crystal, symmetry, method, result
rhombohedral Dy4Se3, "R-3m, #166", DFT-r2SCAN, r2SCAN electron-phonon resistivity at 300 K in the lowest-resistivity direction 68.10 μΩ-cm
tetragonal LaSnO, "P4/nmm, #129", DFT-r2SCAN, "r2SCAN electron-phonon resistivity at 300 K in the lowest-resistivity direction 31.91 μΩ-cm; resistivity ratio of the least conductive to the most conductive direction at the r2SCAN level 8.19; Ziman resistivity ρ_e-ph at T = 77 K (r²SCAN) 10.14 μΩ-cm; temperature coefficient of the phonon-limited resistivity at 300 K in r2SCAN 0.343 % per K; τ_Drude (300 K, r2SCAN) 5.5 fs; ħω_p (r²SCAN) 4.44 eV"